Computed values

When a Si atom (bonded to N and 3 C) of intact adsorbed SiMe3(NMe2) on Ir(111) surface with a 1/4 ML (2×2) oxygen overlayer in fcc hollow sites (adsorbed at a surface density of 0.98 × 10¹⁴ per cm²) is calculated with PBEsol ΔSCF on r2SCAN+rVV10 geometries (remark: its lab check passed, but had no case like this; at best metastable, as a reacted form is lower; the hole is probably overscreened in this small cell), the Si 2p3/2 core-level binding energy (CLBE, Fermi-level reference, aligned to one measured peak) is 100.40 eV.
We ran r2SCAN+rVV10 on the hydroxylated (0001) surface of α-Al<sub>2</sub>O<sub>3</sub>, carrying 15.3 bridging OH per nm², with 5.8 HCl per nm² adsorbed (surface area of 1.37 nm² per cell) (remark: from a provisional projection) and found that its mean H-Cl ICOHP for added hydrogen bonded to 1 Cl is -7.12 eV and its mean BO(H–Cl) by ICOBI, added H bonded to 1 Cl is 0.79.
We ran HSE06 hybrid DFT on a substitutional gold impurity at the hafnium site in baddeleyite-type HfO<sub>2</sub> (total magnetic moment 1 μB for q = -2 and 0 μB for q = -3) (remark: it has rearranged away from the named sites; the host also self-traps holes; such energies were too low in their lab check) and found that its vertical emission energy for radiative hole capture at charge state -3 is 1.45 eV and its vertical valence-band-to-defect transition energy, initial charge -2 is 5.22 eV.
We ran r2SCAN+rVV10 on HfCl4 adsorbed on bare Co(0001) (coverage 1.19 per nm², intact) and found that its shortest bond from adsorbate Hf to surface Co is 2.31 angstrom, its shortest bond from adsorbate Cl to surface Co is 2.51 angstrom and its largest Δr(Hf–Cl) upon adsorption is 0.263 angstrom.